Computed values

## Be2TeSe (P-4m2), (112) surface, ending in Be2TeSe over Be2TeSe
r2SCAN results
empty surface states below conduction bottom: 0.13 eV
tensile surface stress averaged over directions: 0.5 N/m

## Al2Si2O7 (C2/c), (001) surface, top layer Al, then 2 O
r2SCAN results
empty surface states below conduction bottom: 0.47 eV
tensile surface stress averaged over directions: -3.2 N/m

## monoclinic double perovskite Sr2NiTeO6, (20-1) surface, top layer a half-occupied layer of Ni, then SrO2
r2SCAN+U results
empty surface states below conduction bottom: 0.20 eV
tensile surface stress averaged over directions: -1.0 N/m

## T-La2CuO4 (I4/mmm), (103) surface, top layer a half-occupied layer of O, then O and La
r2SCAN results
empty surface states below conduction bottom: 0.43 eV
tensile surface stress averaged over directions: -0.1 N/m

## VS3 (P2_1/m), (102) surface, top layer a half-occupied layer of S, then S, V, S, S, a half-occupied layer of S and S
r2SCAN+rVV10 results
empty surface states below conduction bottom: 0.39 eV
tensile surface stress averaged over directions: 0.2 N/m

## Al2Ge2O7 (C2/c), (11-1) surface, ending in 2 O over AlO
r2SCAN results
empty surface states below conduction bottom: 0.18 eV
tensile surface stress averaged over directions: 2.4 N/m

## Sb2SeS2 (Pnma), (010) surface, ending in Sb2SeS2 over Sb2SeS2
r2SCAN+rVV10 results
empty surface states below conduction bottom: 0.19 eV
tensile surface stress averaged over directions: -0.1 N/m

## VSe (P6_3/mmc), (11-20) surface, top layer Se, then V
r2SCAN results
empty surface states below conduction bottom: 0.45 eV
tensile surface stress averaged over directions: 0.5 N/m

## K2NiF4-type Ca2GeO4 (I4/mmm), (001) surface, top layer O, then Ca
r2SCAN results
empty surface states below conduction bottom: 0.39 eV
tensile surface stress averaged over directions: 1.7 N/m

## Ruddlesden–Popper Sr2FeO3F, (100) surface, top layer Sr2FeO3F, then Sr2FeO3F
r2SCAN+U results
empty surface states below conduction bottom: 0.20 eV
tensile surface stress averaged over directions: 1.2 N/m

## Mg2ZnO3 (P-3m1), (10-12) surface, top layer Mg2ZnO3, then Mg2ZnO3
r2SCAN results
empty surface states below conduction bottom: 0.47 eV
tensile surface stress averaged over directions: 3.8 N/m

## orthorhombic Ni4Nb2O9 (Pbcn), (001) surface, top layer a half-occupied layer of Ni, then O
r2SCAN+U results
empty surface states below conduction bottom: 0.71 eV
tensile surface stress averaged over directions: -1.8 N/m

## CeY3S6 (P21/m), (100) surface, ending in Ce over S
r2SCAN results
empty surface states below conduction bottom: 0.12 eV
tensile surface stress averaged over directions: 1.4 N/m

## Li8PbO6 (R-3), (0001) surface, top layer 3 Li, then 3 O
r2SCAN results
empty surface states below conduction bottom: 0.17 eV
tensile surface stress averaged over directions: 1.6 N/m

## ordered Mg0.5Zn0.5O (R-3m), (10-14) surface, top layer MgZnO2, then MgZnO2
r2SCAN results
empty surface states below conduction bottom: 0.29 eV
tensile surface stress averaged over directions: 3.9 N/m

## Dy2O2(CN2) (P-3m1), (0001) surface, ending in O over Dy
r2SCAN results
remark: 4f levels left out
empty surface states below conduction bottom: 0.19 eV
tensile surface stress averaged over directions: 4.8 N/m